Formula, Case, Method, Remark, Kinetic energy of the H2O along the normal (at 13.3 fs) [eV], Kinetic energy of the H2O along the normal (at 28.3 fs) [eV], Kinetic energy of the H2O along the normal (at 47.8 fs) [eV], Kinetic energy of the H2O along the normal (at 71.8 fs) [eV]
"rearranged form of amorphous HfO2 with F, then modified (added HF: 1.7 per nm²)", "recoil ejection of H2O from the surface, H2O launched as a whole with 1.717 eV along the outward normal, its O having 1 bond to surface Hf and lying 0.58 Å below the outermost atom, 1.19 nm² surface cell, T = 0 K, single trajectory", r²SCAN molecular dynamics, "may be off, as the trajectory didn't conserve energy well; a learned potential made the glass", 1.25, 0.77, 0.47, 0.33